According to DFT-PBEsol, HfZrAlN<sub>3</sub> in C2 has a volume of 11 Å3/atom.

At the PBEsol+D3(BJ) level, a neutral selenium-site vacancy (site 3 of 5) in ordered Cd<sub>0.2</sub>Zn<sub>0.8</sub>Se in Cm (30-atom supercell, referenced to the pure elements) (remark: doubtful: it includes the strain energy of another functional's geometry) shows an energy of formation of 3.9 eV.

According to SevenNet-0 (machine-learned potential), gallium-site mercury in TiCu<sub>6</sub>Ga in P4/mmm (1 in every 4 substituted) has a ΔE<sub>sub</sub> of 1.1 eV.

At the MACE-MPA-0 (machine-learned potential) level, the (11-20) surface of silver subfluoride (Ag<sub>2</sub>F) (4.6 Å thick layer) shows a specific surface energy of 0.6 J/m².